Computed values

When orthorhombic RhIrW2 (Cmmm, no. 65) is calculated with HSE06 (remark: doubtful), the mean Fermi velocity ⟨v_F⟩ is 7.533 10⁵ m/s.
When α-tantalum hemicarbide (under biaxial strain of +1.6% in the (11-20) plane) is calculated with HSE06 (remark: doubtful), the mean Fermi velocity ⟨v_F⟩ is 4.326 10⁵ m/s.
When monoclinic ZnW (P21/m, no. 11) is calculated with optB88-vdW (remark: doubtful), the mean Fermi velocity ⟨v_F⟩ is 4.923 10⁵ m/s.
When LuCoC2 (Amm2) (+1.5% shear strain between [001] and [010]) is calculated with SCAN+rVV10 (remark: doubtful), the mean Fermi velocity ⟨v_F⟩ is 2.557 10⁵ m/s.
When tetragonal AgNi2Ta (P4/mmm, no. 123) (using the VNi2Ag cell parameters) is calculated with r²SCAN+rVV10 (remark: doubtful), the mean Fermi velocity ⟨v_F⟩ is 4.365 10⁵ m/s.
When tetragonal GaYSi2 (P4/mmm, no. 123) is calculated with LDA (remark: doubtful), the mean Fermi velocity ⟨v_F⟩ is 7.279 10⁵ m/s.
When tetragonal AlAgZr2 (P4/mmm, no. 123) (+1.5% [110] uniaxial strain, lateral dimensions fixed) is calculated with PBEsol, the mean Fermi velocity ⟨v_F⟩ is 3.587 10⁵ m/s, the strain energy E_s is 2.045 meV atom⁻¹ and the uniaxial tensile stress (negative in compression) is 2.368 GPa.
We ran r²SCAN+SOC on rhombohedral ZnAuPtSr (R3m, no. 160) (using the SrPtCuZn cell parameters) (remark: doubtful) and found that its mean Fermi velocity ⟨v_F⟩ is 6.798 10⁵ m/s.
When hexagonal IrBaTe (P-6m2, no. 187) is calculated with PBEsol (remark: doubtful), the mean Fermi velocity ⟨v_F⟩ is 3.604 10⁵ m/s.
We ran r2SCAN on tetragonal GaNi2Ag (P4/mmm, no. 123) (remark: doubtful) and found that its mean Fermi velocity ⟨v_F⟩ is 3.640 10⁵ m/s.
When orthorhombic HfGe (Cmcm, no. 63) is calculated with r2SCAN (remark: doubtful), the mean Fermi velocity ⟨v_F⟩ is 4.630 10⁵ m/s.
We ran LDA on tetragonal SnCuAg (I4mm, no. 107) (remark: doubtful) and found that its mean Fermi velocity ⟨v_F⟩ is 10.73 10⁵ m/s.
When CaLa (P4/nmm) is calculated with revTPSS (remark: doubtful), the mean Fermi velocity ⟨v_F⟩ is 1.836 10⁵ m/s.
When cubic MnCrNb2 (Fm-3m, no. 225) (using the Nb2CrRu cell parameters) is calculated with r2SCAN (remark: doubtful), the mean Fermi velocity ⟨v_F⟩ is 4.813 10⁵ m/s.
We ran HSE03 on tetragonal ZnAgCu2 (P4/mmm, no. 123) (remark: doubtful) and found that its mean Fermi velocity ⟨v_F⟩ is 11.82 10⁵ m/s.
When W3Ti (Fm-3m) is calculated with PBEsol, the mean Fermi velocity ⟨v_F⟩ is 5.909 10⁵ m/s, the orientationally averaged unscreened plasma frequency is 7.591 eV and the ρ_0λ averaged over transport directions is 6.238 10⁻¹⁶ Ω m².
When orthorhombic NiPtCu2 (Pmmm, no. 47) (using the Ru2PtNi cell parameters) is calculated with PBEsol, the mean Fermi velocity ⟨v_F⟩ is 2.464 10⁵ m/s, the largest on-site spin moment is 0.079 μ_B and the spin polarization near the Fermi level is -25.53 %.
When hexagonal La3Ca (P-6m2, no. 187) (using the CaY3 cell parameters) is calculated with r²SCAN-L (remark: doubtful), the mean Fermi velocity ⟨v_F⟩ is 1.884 10⁵ m/s.
When orthorhombic AlInY2 (Amm2, no. 38) is calculated with MS1 (remark: doubtful), the mean Fermi velocity ⟨v_F⟩ is 3.083 10⁵ m/s.
We ran optPBE-vdW on trigonal CuZnLaCa (P3m1, no. 156) (remark: doubtful) and found that its mean Fermi velocity ⟨v_F⟩ is 2.234 10⁵ m/s.
We ran r2SCAN on tetragonal ZnNb2Sc (P4/mmm, no. 123) (remark: doubtful) and found that its mean Fermi velocity ⟨v_F⟩ is 2.625 10⁵ m/s.
When cubic PdPtLu2 (Fm-3m, no. 225) is calculated with LDA (remark: doubtful), the mean Fermi velocity ⟨v_F⟩ is 7.327 10⁵ m/s.
We ran r2SCAN on cubic RhMoV2 (Fm-3m, no. 225) (remark: doubtful) and found that its mean Fermi velocity ⟨v_F⟩ is 2.653 10⁵ m/s.
When tetragonal Cd3Pt (P4/mmm, no. 123) is calculated with WC (remark: doubtful), the mean Fermi velocity ⟨v_F⟩ is 8.375 10⁵ m/s.